First-principles data

## MgHg₃S₂SeTe (Cm, monoclinic)
PBEsol+D3(BJ) results
remark: doubtful: it relaxed to a cell whose proportions differ from the given one's by over 8%
electron band mass: 0.05 m_e

## ScInCO (P6₃mc, hexagonal)
r2SCAN meta-GGA results
electron band mass: 0.33 m_e

## Ac₄N₂O₂BrCl (C222, orthorhombic)
r2SCAN+D3(BJ)-ATM results
electron band mass: 0.39 m_e

## Ga2AlBN4 (P-42m)
SCAN+rVV10 results
electron band mass: 0.28 m_e